1. thortveitite-type In2Ge2O7 (space group C2/m), -1.5% [001] uniaxial strain: HSE06@PBE calculated Eg^dir 3.777 eV [lab value: unstrained In2Ge2O7 (C2/m): band gap = 4.43 eV]
2. trigonal Al4TeSe2S (space group P3), (0001)-plane biaxial strain: +1%: PET-OMat-S+D3(BJ) (machine-learned potential) average volume per atom 25.6 Å^3/atom
3. monoclinic hafnium zirconium titanium oxide Hf2ZrTiO8 (space group Pm), (010)-plane biaxial strain: +4.5%: PBE harmonic average of the effective mass of holes over crystal directions 1.246 m_0
4. Ag2BrI (space group C2/m), +2.4% shear strain between [010] and [100]: PBE calculated Eg^dir 0.828 eV
5. h-BN (space group P63/mmc), -4.5% (0001) biaxial strain, out-of-plane dimension fixed: PBE+rVV10L calculated VBM–CBM gap 4.12 eV [lab value: unstrained BN (hexagonal, P63/mmc): band gap = 6.4 eV (approximate)]
6. trigonal Pb6Se5Te (space group P3m1): PBE calculated VBM–CBM gap 0.91 eV
7. rhombohedral ordered Sn0.5Ge0.5Se (space group R-3m), (0001)-plane biaxial strain: +0.5%: r²SCAN average volume per atom 24.8 Å^3/atom
8. tetragonal rubidium copper vanadium nitride RbCuVN2 (space group P-4m2): SevenNet-0 (machine-learned potential) formation enthalpy -0.23 eV/atom
9. Pt2Co3Ge2Si3 (space group P3m1): SevenNet-0 (machine-learned potential) single-crystal elastic constant C11 87.26 GPa, single-crystal elastic constant C12 123.8 GPa, single-crystal elastic constant C13 105.4 GPa, single-crystal elastic constant C33 195.0 GPa, single-crystal elastic constant C44 26.82 GPa
10. monoclinic cadmium zinc mercury telluride Cd4ZnHgTe6 (space group Pm), +0.75% [010] uniaxial strain: Stillinger-Weber (force field) energy difference ΔE with respect to the unstrained lattice 0.311 meV/atom, uniaxial stress (tension positive) 0.414 GPa
11. rutile GeO2, +1.5% [110] uniaxial strain, lateral dimensions fixed: PET-OMat-S (machine-learned potential) energy difference ΔE with respect to the unstrained lattice 2.692 meV/atom, uniaxial stress (tension positive) 5.709 GPa
12. NbVN2 (space group P-6), -1.5% biaxial strain in the (0001) plane: PBEsol DOS within ~0.4 eV of EF 0.159 states/eV per atom, energy difference ΔE with respect to the unstrained lattice 10.76 meV/atom, mean biaxial stress (tension positive) -12.39 GPa